[AM05] PbSrTi₂O₆ in P4/mmm, tetragonal: computed direct gap E_g,dir = 1.942 eV
[PET-OMat-S (machine-learned potential)] GeAs₂S₂Te₂ in Imm2, orthorhombic: volume = 25.5 A^3/atom